Calculated properties

We ran RPBE//rev-vdW-DF2 on CCHCHC(O)CHC on the (110) surface of molybdenum (remark: the same calculation in rev-vdW-DF2 missed its lab check) and found that its formation energy referenced to gas-phase CH4, H2O and H2 is 6.70 eV.
When CH2CHCHC adsorbed on Rh(211) is calculated with optB88-vdW//rev-vdW-DF2 (remark: the same calculation in rev-vdW-DF2 missed its lab check), the formation energy w.r.t. CH4(g) + H2(g) is 2.78 eV.
We ran HISS on a single N-for-O substitution in an amorphous InGaZnO4 model obtained by cooling at 270 K ps⁻¹ (at an O site originally bonded to Zn at 2.00 Å, Zn at 2.00 Å, In at 2.09 Å, Ga at 2.26 Å, Fermi level at the conduction band minimum, against ½N2 and ½O2) (remark: a learned potential made the glass; not checked against measurements, and a related check on crystals missed; a single hole may be bound too weakly; one site in one model) and found that its formation energy in charge state 0 is 4.30 eV.
We ran rev-vdW-DF2 on CCHCHCHC on the (10-15) surface of ruthenium (remark: this method missed its lab check) and found that its formation energy w.r.t. CH4(g) + H2(g) is 3.40 eV.